We ran DFT (r2SCAN) on TaRu₂ (P6₃/mmc) and found that its formation enthalpy is 0.05 eV atom⁻¹.
We ran r2SCAN+rVV10 on Ge₁₁TcTe₈Se₄ (P3m1) and found that its mass density is 6.20 g/cm^3 and its E_coh is 3.44 eV atom⁻¹.
We ran DFT (r2SCAN) on Tl₂Ti₂O₅(001) surface (C2/m) and found that its surface energy is 0.15 J/m².
When CuSiB₆(010) surface (Cmce) is calculated with DFT (r2SCAN), the vacuum work function is 5.22 eV.
When Hf₆RuSb₂ (P-62m) is calculated with DFT (r2SCAN), the mean atomic volume is 21.0 Å^3/atom.
When BiSc₄Te₃ (I4/mmm) is calculated with r2SCAN+rVV10, the mean atomic volume is 25.6 Å^3/atom.
We ran hybrid DFT (HSE06) on Cs₂LiAlAs₂ (Ibam) and found that its computed minimum direct energy gap is 2.26 eV and its computed band gap including spin-orbit coupling is 2.13 eV.
We ran derived from HSE06, and from the study of doping limits (r2SCAN, against HSE06's band edges) on LiZn₆Al₁₇Te₃₂ (P-4) and found that its separation of the n-type and p-type Fermi-level pinning energies is 0.70 eV.
We ran hybrid DFT (HSE06) on Al₂Ge₃O₉ (P-1) and found that its computed band-gap energy is 4.89 eV.
When VWO5 (P-1) is calculated with r2SCAN+U, the bulk modulus is 134 GPa.
We ran the study of doping limits (r2SCAN+rVV10, against HSE06's band edges) on SnSe₂ (Fd-3m) and found that its p-type pinning level E_pin − E_VBM is 0.40 eV and its n-type doping limit (E_CBM − EF) is -1.20 eV.
When Sr2Rh3 (R-3m) is calculated with DFT (r2SCAN), the mass density is 6.97 g/cm^3, the decomposition energy (negative if stable) is 177 meV/atom, the E_coh is 4.06 eV atom⁻¹ and the electronic DOS g(EF) is 0.40 per eV per atom.